Calculated properties

* gas-phase reaction Hf(CH3O)(MeCp)2(CH3) + SiH3NHSiH3 → Hf(N(SiH3)2)(CH3O)(MeCp)2 + CH4, second reactant: a molecular model of an imide bridge; surface modeled: silicon nitride: transition-state theory with Eckart tunneling on PW6B95-D3(BJ)//ωB97X-D3(BJ) (remark: not checked against measurements) log10 of the high-pressure-limit rate constant (cm³ molecule⁻¹ s⁻¹) at 100 °C -28.0, log10 of the high-pressure-limit rate constant (cm³ molecule⁻¹ s⁻¹) at 200 °C -25.9, log10 of the high-pressure-limit rate constant (cm³ molecule⁻¹ s⁻¹) at 300 °C -24.5, log10 of the high-pressure-limit rate constant (cm³ molecule⁻¹ s⁻¹) at 400 °C -23.4
* gas-phase ligand exchange Cu(dmap)2 + AlH3 → CuH(dmap) + AlH2(dmap), dmap: 1-dimethylamino-2-propoxide: transition-state theory with Eckart tunneling on ωB97M-V//ωB97X-D3(BJ) (remark: not checked against measurements; in ωB97M-V at 300 °C it's limited by collisions, so only an upper bound; overstated, as the saddle lies below the reactants; the pair may be trapped as a complex) log10 of the high-pressure-limit rate constant (cm³ molecule⁻¹ s⁻¹) at 100 °C -9.4, log10 of the high-pressure-limit rate constant (cm³ molecule⁻¹ s⁻¹) at 200 °C -9.3, log10 of the high-pressure-limit rate constant (cm³ molecule⁻¹ s⁻¹) at 300 °C -9.3, log10 of the high-pressure-limit rate constant (cm³ molecule⁻¹ s⁻¹) at 400 °C -9.2